We ran r²SCAN on the (114) surface of Nb7W in I4/mmm (remark: on (114), nearest to Nb, at a higher saddle than the lowest, with the bond at 1.07 Å) and found that its transition-state energy for splitting H2O in r2SCAN is -0.527 eV.